Calculated properties

1. rhombohedral Ni3C(10-14)/tetragonal HfSiO4(101): r2SCAN+rVV10 shortest interatomic distance across the interface 1.92 Å, interface dipole Δ 0.841 eV
2. cubic Si(110)/rhombohedral Y6WO12(10-11), coincidence cell 3: r2SCAN+rVV10 interface separation energy 1.77 J m⁻², shortest interatomic distance across the interface 1.70 Å, interface dipole Δ 2.07 eV
3. In0.5625Al0.0625Ga0.375As/In0.5Al0.3125Ga0.1875As interface, (001) orientation, at the in-plane lattice constant of InP: HSE06 + spin-orbit coupling conduction band step from In0.5625Al0.0625Ga0.375As to In0.5Al0.3125Ga0.1875As 0.274 eV, valence band step from In0.5Al0.3125Ga0.1875As to In0.5625Al0.0625Ga0.375As 0.149 eV, calculated E_g(In0.5625Al0.0625Ga0.375As) 0.691 eV, calculated E_g(In0.5Al0.3125Ga0.1875As) 1.11 eV
4. LaInO3/SrSnO3 on LaInO3(001): a dielectric-dependent hybrid + spin-orbit coupling valence band step from SrSnO3 to LaInO3 0.650 eV, calculated E_g(LaInO3) 4.78 eV, calculated E_g(SrSnO3) 3.94 eV
5. F-43m GaP(110) on C2/c Nb2O5(100): r2SCAN+rVV10 with HSE06 band edges valence band step from Nb2O5 to GaP 2.58 eV, conduction band step from Nb2O5 to GaP 0.684 eV
6. cubic RbBr(100)/tetragonal BaS3(001): r2SCAN+rVV10 interface separation energy 0.169 J m⁻², shortest interatomic distance across the interface 3.40 Å, interface dipole Δ -0.291 eV
7. tetragonal Sr2Nb5O9(001)/orthorhombic IrSi(101), coincidence cell 2: r2SCAN+rVV10 interface separation energy 1.59 J m⁻², shortest interatomic distance across the interface 1.72 Å, interfacial contact potential -3.83 eV
8. hexagonal Cr2AlC(0001)/cubic CaS(100): r2SCAN+rVV10 (remark: this method failed a lab check: work of separation) interface separation energy 1.56 J m⁻²
9. tetragonal Bi2ReO6 (space group I4/mmm, no. 139): r2SCAN (remark: the magnetic order is undecided) magnetization M 0.0 μ_B/atom
10. film of cubic NiO(100) on TiO2(100) (P42/mnm): r2SCAN+rVV10 with HSE06 band edges valence band step from TiO2 to NiO 0.754 eV, conduction band step from TiO2 to NiO 2.01 eV
11. hexagonal PtSn(10-10)/orthorhombic Sr2Ta2O7(010): r2SCAN+rVV10 shortest interatomic distance across the interface 2.23 Å, interface dipole Δ 0.781 eV
12. cubic LuRh2(100)/tetragonal Cu2WS4(001): r2SCAN+rVV10 (remark: this method failed a lab check: work of separation) interface separation energy 1.81 J m⁻²
13. rhombohedral CaSnO3(0001)/tetragonal SnO2(101): r2SCAN+rVV10 interface separation energy 0.829 J m⁻², shortest interatomic distance across the interface 2.31 Å, interface dipole Δ -1.90 eV
14. BeTe(110)/Na interface: r2SCAN with HSE06 band edges (remark: this method failed a lab check: a barrier's change between two contacts on one III–V crystal; this method failed a lab check: a barrier's change between two nitrides or other such compounds on Si or Ge) Schottky barrier height for electrons 0.419 eV, Schottky barrier height for holes 1.99 eV
15. cubic Pd(100) on a monoclinic AlGa3N4(010) [wurtzite (11-20)] substrate: r2SCAN+rVV10 with HSE06 band edges (remark: this method failed a lab check: a barrier's change between two metals on one substrate) Schottky barrier height for electrons 1.91 eV, Schottky barrier height for holes 1.82 eV
16. monoclinic Ti15C8 (space group Cm, no. 8): r2SCAN E_f -0.8 eV/atom